Formula & Symmetry & Method & Remark & Alloy formation enthalpy from the C2/m parent compounds Cd₂TaN₃ and Zn₂TaN₃ [meV/atom] \\
\hline
Zn₃CdTa₂N₆ & C2 & vdW-DF-C09 & doubtful: it includes the strain energy of another functional's geometry & -8.765 \\